Calculated properties

Formula  Symmetry  System  Theory  Remark  Result  measured
Ca2LaRuO6  Pc  -  HISS  not the ground state  calculated largest gap near EF 3.409 eV; calculated gap between the highest occupied and lowest unoccupied levels 3.409 eV; largest local magnetic moment (spin contribution) 1.955 μ_B  -
SrMnSb2  P4/nmm  (101) surface, 12.2 Å film  r²SCAN  not the ground state; doubtful  vacuum work function 4.2 eV  -
Y3Fe4Ga4  I-42m  neutral antisite gallium on the iron sublattice, simulation box of 33 atoms  PBEsol  -  density of electronic states g(E) within roughly 0.4 eV on either side of the Fermi level 0.890 states/eV per atom; DOS spin polarization near EF -22.74 %; largest local magnetic moment (spin contribution) 1.560 μ_B  -
(001)-oriented Fe4Pt2Pd3 surface  C2/m  film 15.3 angstroms in thickness  r2SCAN+rVV10  -  magnetization M 1.6 μB per atom  -
Ti2Ni  I4/mmm  -  LDA  -  calculated Eg 0.0 eV  -
θ-Al2O3  C2/m  -  PBEsol  -  calculated smallest direct gap 4.827 eV  Al2O3 (α (corundum), R-3c): band gap 9.0 eV (approximate value)
ScIrRh6  Fm-3m  substitutional zirconium on the scandium site, 1 out of 4  r²SCAN  -  a-axis lattice constant 7.695 angstrom; mean dopant–neighbour distance over the 12 closest atoms 2.728 angstrom; volumetric strain based on volume per atom 0.448 %  -
Fe3PtNi4  R-3m  neutral antisite iron on the platinum sublattice, pure-element reservoirs, 32-atom supercell  SevenNet-0 (machine-learned potential)  -  E_f -0.3 eV  -
t-zirconia  -  -  evGW0@r2SCAN  -  calculated largest gap near EF 5.871 eV; calculated gap between the highest occupied and lowest unoccupied levels 5.871 eV  band gap 5.8 eV (tetragonal)
(311)-oriented L12 AuCu3 surface  -  film 6.7 angstroms in thickness  WC  -  vacuum work function 4.6 eV  -
SrZn2  P63/mmc  substitutional magnesium on the zinc site (6-fold site), 1 out of 24  r²SCAN  -  density of electronic states g(E) within roughly 0.4 eV on either side of the Fermi level 0.502 states/eV per atom  -
Si4C3Sn  R3m  neutral silicon vacancy (next to 1 C), pure-element reservoirs, 32-atom supercell  PET-MAD-S 1.6 (machine-learned potential)  -  E_f 0.9 eV  -
Zn2Au10Ga9Sb9  P3  dopants far apart  r²SCAN  doubtful: the reference from which the result counts may be unsound  pairwise interaction energy ΔE_int (positive = repulsive) -0.195 eV  -
(100)-oriented VCoNi2Si5 surface  Imm2  film 7.6 angstroms in thickness  vdW-DF3-opt2  -  density of electronic states g(E) within roughly 0.2 eV on either side of the Fermi level 0.375 states/eV per atom  -
Y4Ru2Ag  -  (0001) film, about 8 Å thick (on the ordered crystal's own axes), with Gd for the outermost Y  PBEsol  -  mean nearest-neighbour distance 2.952 angstrom; thickness d from the bottommost to the topmost atom 6.059 angstrom; distance from a substituent to the closest unsubstituted atom of the slab 3.014 angstrom  -
FeAl6  Cmcm  substitutional antimony on the iron site, 1 out of 4  r²SCAN  -  density of electronic states g(E) within roughly 0.4 eV on either side of the Fermi level 0.391 states/eV per atom  -
ZrNbW4  F-43m  neutral zirconium vacancy, simulation box of 24 atoms  PBEsol  -  density of electronic states g(E) within roughly 0.4 eV on either side of the Fermi level 0.581 states/eV per atom  -
CaCu6O8  Fm-3m  neutral Cu vacancy, 30-atom cell  r²SCAN  -  density of electronic states g(E) within roughly 0.4 eV on either side of the Fermi level 0.409 states/eV per atom  -
Heusler MnCo2Sb  Fm-3m  -  SevenNet-0 (machine-learned potential)  -  atomic volume 14 Å³/atom  -
(100)-oriented MgHfZn surface  P4/nmm  film 9.6 angstroms in thickness  rev-vdW-DF2  doubtful: it includes the strain energy of another functional's geometry  surface energy σ 1.4 J/m^2  -
ZrRh3Zn2  P-3m1  substitutional niobium on the zirconium site, 1 out of 6  r²SCAN  -  energy of substitution 0.8 eV  -
(11-20)-oriented BeCd3S2Te2 surface  R3m  film 8.4 angstroms in thickness  HSE06  -  mean nearest-neighbour distance 2.406 angstrom; slab thickness between the outermost nuclei 7.631 angstrom; shortest interatomic distance 1.986 angstrom  -
hexagonal LaH3O3  -  -  r2SCANh  -  calculated largest gap near EF 5.111 eV; calculated gap between the highest occupied and lowest unoccupied levels 5.111 eV  -
Ag4Al3GaSe8  P1  -  LDA  -  direction-averaged hole mass mh (harmonic mean) 0.341 mₑ  -